DFT results

Mg-substituted wurtzite ZnS (25% cation-site substitution), zero pressure, one Zn36Mg12S48 SQS / DFT-LDA (remark: not checked against measurements) / basal-plane static dielectric constant at fixed strain: 8.03 / static dielectric tensor component ε_33 at fixed strain: 8.53 / ε_∞ perpendicular to c: 5.55 / ion-clamped dielectric constant parallel to c: 5.67
wurtzite GaN with Sr on 4.17% of the cation sites and Ge on 4.17% of the cation sites, stress-free, one quasi-random Ga44Sr2Ge2N48 cell / DFT (PBEsol) (remark: not checked against measurements) / basal-plane static dielectric constant at fixed strain: 10.54 / static dielectric tensor component ε_33 at fixed strain: 11.70
wurtzite GaN with 25% Zn and 25% Sn on the cation sublattice, zero pressure, one Ga24Zn12Sn12N48 SQS / HSE06 hybrid DFT (remark: not checked against measurements) / basal-plane static dielectric constant at fixed strain: 10.85 / static dielectric tensor component ε_33 at fixed strain: 12.02